DFT results

With RPBE//rev-vdW-DF2, we obtain for the reaction Al(CH3)3Cl* → Al(CH3)3* + Cl* on Al/Rh-terminated RhAl(110) (remark: a pose with a barely broken bond is lower) an activation energy from the adsorbed reactant of 0.11 eV. Calculations on the CH₃CO* → CH₂CO* + H* step on the Si-terminated IrSi(011) slab (axes b < a < c) with rev-vdW-DF2 (remark: this method missed its lab check) yield an activation energy from the adsorbed reactant of 1.09 eV. With rev-vdW-DF2, we obtain for H transfer from adsorbed cyclo[CH₂CH₂CH₂CH₂CH₂CH₂CH₂CH] to the Si-terminated PtSi(011) surface (indexed with b < a < c) to form adsorbed cyclo[CH₂CH₂CH₂CH₂CH₂CH₂CHCH] (remark: this method missed its lab check) an activation energy from the adsorbed reactant of 1.19 eV. With RPBE//rev-vdW-DF2, we obtain for the reaction Ru(Me-amd)* → Ru(CH3NC(CH3)NCH2)* + H* on Al-terminated RuAl(100) (Me-amd: N,N'-dimethylacetamidinate) (remark: the barrier may be too low, as DFT didn't follow the whole path) an activation energy from the adsorbed reactant of 0.68 eV. With optB88-vdW//rev-vdW-DF2, we obtain for CCCC* → 2 C2* on Si-terminated TaSi₂(101̄2) (remark: the same calculation in rev-vdW-DF2 missed its lab check) an activation energy from the adsorbed reactant of 1.39 eV. With rev-vdW-DF2, we obtain for MoO(OH)F₂(ads) → MoO₂F₂(ads) + H(ads) on the Mo(110) surface (remark: this method missed its lab check) an activation energy from the adsorbed reactant of 0.75 eV. With rev-vdW-DF2, we obtain for the elementary step AlHCl* → AlH* + Cl* at the Al/Ni-terminated (110) surface of NiAl (remark: this method missed its lab check; the saddle has no imaginary mode on a rigid slab) an activation energy from the adsorbed reactant of 0.62 eV. With RPBE//rev-vdW-DF2, we obtain for the H-elimination step cyclo[C(CH₃)N(CH₃)SiHN(CH₃)]* → cyclo[C(CH₃)N(CH₃)SiN(CH₃)]* + H* on an Ir(111) slab an activation energy from the adsorbed reactant of 1.17 eV. Calculations on the reaction CH2C(O)CHC(C)O* → CH2C(O)CHCO* + C* on Ru(10-11) with rev-vdW-DF2 (remark: this method missed its lab check) yield an activation energy from the adsorbed reactant of 1.40 eV. Calculations on the reaction CCN* → C2* + N* on Ni/Si-terminated NiSi(111) with r²SCAN+rVV10//rev-vdW-DF2 (remark: the same calculation in rev-vdW-DF2 missed its lab check) yield an activation energy from the adsorbed reactant of 1.76 eV. Calculations on the elementary step H₂O* → OH* + H* at the Al/Co-terminated (110) surface of CoAl with optB88-vdW//rev-vdW-DF2 (remark: the same calculation in rev-vdW-DF2 missed its lab check) yield an activation energy from the adsorbed reactant of 0.50 eV and an apparent activation barrier, referenced to the gas-phase reactant of 0.03 eV. Calculations on ring-opening reaction of cyclo[CCHCHCHCH]* to adsorbed CHCHCHCCH over Cu(111) with optB88-vdW//rev-vdW-DF2 (remark: the same calculation in rev-vdW-DF2 missed its lab check) yield an activation energy from the adsorbed reactant of 1.83 eV. Calculations on the reaction Mo(cyclo[CCHCHCHCH])* → Mo* + cyclo[CCHCHCHCH]* on Si-terminated tetragonal MoSi2(112) with RPBE//rev-vdW-DF2 yield an activation energy from the adsorbed reactant of 2.85 eV. With rev-vdW-DF2, we obtain for the reaction SiCl2* → SiCl* + Cl* on Si-terminated Mo3Si(110) (remark: this method missed its lab check) an activation energy from the adsorbed reactant of 0.42 eV and an apparent activation barrier, referenced to the gas-phase reactant of -1.96 eV. Calculations on loss of a C atom from CCN* to the Al-terminated Al₃Ta(110) surface, leaving CN* + C* with RPBE//rev-vdW-DF2 (remark: the saddle has no imaginary mode on a rigid slab; the barrier may be too low, as DFT didn't follow the whole path) yield an activation energy from the adsorbed reactant of 2.29 eV. Calculations on the reaction Co(CH3NC(CH3)NCH2)* → Co* + CH3NC(CH3)NCH2* on Co/Si-terminated CoSi(100) precovered with 6.8 SiCl per nm² (slab area 1.17 × 10⁻¹⁴ cm² per cell) with r²SCAN+rVV10//rev-vdW-DF2 (remark: the same calculation in rev-vdW-DF2 missed its lab check on clean surfaces' barriers; the energy of spin polarization is rev-vdW-DF2's; the layer has a lower arrangement that the search missed; the saddle has no imaginary mode on a rigid slab; the layer rearranges into a lower form than its reference; the slab's lower magnetic state isn't used) yield an activation energy from the adsorbed reactant of 0.17 eV.